With r2SCAN meta-GGA, we obtain for H_O in a stack of (001)-oriented m-HfO2 between (001)-oriented Ti3AlC electrodes (1.6 Å from the outermost atomic plane of the electrode at interface 1, coordinated by 2 Hf and 1 Ti, 7.5×10¹³ cm⁻²) (remark: one site in one model; only its sign was checked against measurements) a ΔSBH for electrons (positive = increase in effective work function) of 0.12 eV.
With DFT (PBEsol), we obtain for magnesium substituted for hafnium in a stack of orthorhombic Hf0.5Zr0.5O2 sandwiched between TiN(111) electrodes with 5.6 extra oxygen atoms per square nanometer (3.0 Å from the electrode's outermost atomic layer at interface 1, bonded to 7 O, 6.3×10¹³ cm⁻²) (remark: one site in one model; the oxide holds a little charge at the Fermi level; only its sign was checked against measurements) a ΔSBH for electrons (positive = increase in effective work function) of 0.19 eV.
Calculations on O on N's site in a stack of amorphous HfO2 between TaN(001) electrodes with 4.8 more O per nm² (4.4 Å inside the electrode from interface 1, at a site bonded to 6 Ta, 8.0×10¹³ per cm²) with r2SCAN meta-GGA (remark: one site in one model; only its sign was checked against measurements) yield a ΔSBH for electrons (positive = increase in effective work function) of 0.00 eV.
Calculations on Y on Al's site in a stack of amorphous Al2O3 between TiN(001) electrodes with 5.2 more O per nm² (3.6 Å from the electrode's outer plane at interface 1, in the amorphous Al2O3, at a site bonded to 1 N + 5 O, 8.6×10¹³ per cm²) with LAK (remark: one site in one model; the defect moves or rebonds away from this site; includes a wider rearrangement of the stack; another form of the defect shifts it differently; only its sign was checked against measurements) yield a ΔSBH for electrons (positive = increase in effective work function) of -1.01 eV.
With r2SCAN meta-GGA, we obtain for N_i in a stack of amorphous HfO2 between W(110) electrodes at 6.2 excess O per square nanometre (separation of 1.3 Å from the electrode's top atomic plane facing interface 1, areal concentration 8.8×10¹³ cm⁻²) (remark: one site in one model; includes a wider rearrangement of the stack; only its sign was checked against measurements) a ΔSBH for electrons (positive = increase in effective work function) of 0.12 eV.
With r2SCAN meta-GGA, we obtain for the N vacancy in TiN(001)/m-HfO2(010)/TiN(001) (site in the electrode's interface layer (interface 1), CN(Ti) = 5, 9.4×10¹³ cm⁻²) (remark: one site in one model; only its sign was checked against measurements) a ΔSBH for electrons (positive = increase in effective work function) of -0.07 eV.
Calculations on H_i in a supercell of m-HfO2(001) between TaC(001) electrode slabs (embedded 3.8 Å in the electrode at interface 2, 7.5×10¹³ cm⁻²) with DFT (PBEsol) (remark: one site in one model; only its sign was checked against measurements) yield a ΔSBH for electrons (positive = increase in effective work function) of 0.01 eV.
Calculations on Mg on Al's site in a stack of amorphous Al2O3 between Ru(0001) electrodes (2.4 Å from the outermost atomic plane of the electrode at interface 1, coordinated by 3 O and 2 Ru, 10.5×10¹³ cm⁻²) with HSE06 hybrid DFT (remark: one site in one model; run without spin; only its sign was checked against measurements) yield a ΔSBH for electrons (positive = increase in effective work function) of 0.29 eV.
Calculations on N on O's site in a stack of monoclinic ZrO2(010) between TiN(001) electrodes (3.4 Å from the electrode's outer plane at interface 1, in the monoclinic ZrO2, at a site bonded to 1 Ti + 2 Zr, 9.2×10¹³ per cm²) with HSE06 hybrid DFT (remark: one site in one model; the defect moves or rebonds away from this site; another form of the defect shifts it differently; includes a wider rearrangement of the stack; only its sign was checked against measurements) yield a ΔSBH for electrons (positive = increase in effective work function) of 0.39 eV.
Calculations on B_i in a stack of amorphous SiO2 between Ru(0001) electrodes at 1.1 excess O per square nanometre (separation of 1.4 Å from the electrode's top atomic plane facing interface 1, areal concentration 10.5×10¹³ cm⁻²) with LAK (remark: one site in one model; only its sign was checked against measurements) yield a ΔSBH for electrons (positive = increase in effective work function) of -0.34 eV.
Calculations on Al on Pt's site in a stack of amorphous HfO2 between Pt(111) electrodes (in the electrode's outer plane at interface 1, at a site bonded to 1 O + 9 Pt, 9.9×10¹³ per cm²) with LAK (remark: one site in one model; run without spin; only its sign was checked against measurements) yield a ΔSBH for electrons (positive = increase in effective work function) of -0.05 eV.
With DFT (PBEsol), we obtain for Cl_i in a stack of amorphous SiO2 between Mo(110) electrodes at 1.8 excess O per square nanometre (separation of 1.9 Å from the electrode's top atomic plane facing interface 1, areal concentration 8.9×10¹³ cm⁻²) (remark: one site in one model; only its sign was checked against measurements) a ΔSBH for electrons (positive = increase in effective work function) of 0.01 eV.
With HSE06 hybrid DFT, we obtain for O_i defect in a TaN(001)/a-SiO2/TaN(001) capacitor stack with an added O areal density of 4.0 nm⁻² (separation of 2.1 Å from the electrode's top atomic plane facing interface 2, areal concentration 8.0×10¹³ cm⁻²) (remark: one site in one model; only its sign was checked against measurements) a ΔSBH for electrons (positive = increase in effective work function) of 0.22 eV.
With DFT (PBEsol), we obtain for C on O's site in a stack of amorphous Ta2O5 between TiN(001) electrodes with 5.2 more O per nm² (in the electrode's outer plane at interface 1, at a site bonded to 1 Ta + 1 Ti, 8.6×10¹³ per cm²) (remark: one site in one model; the defect moves or rebonds away from this site; includes a wider rearrangement of the stack; only its sign was checked against measurements) a ΔSBH for electrons (positive = increase in effective work function) of 0.02 eV.
With DFT (PBEsol), we obtain for H_i in a stack of amorphous Al2O3 between Mo(110) electrodes at 6.2 excess O per square nanometre (separation of 1.1 Å from the electrode's top atomic plane facing interface 1, areal concentration 8.9×10¹³ cm⁻²) (remark: one site in one model; only its sign was checked against measurements) a ΔSBH for electrons (positive = increase in effective work function) of 0.01 eV.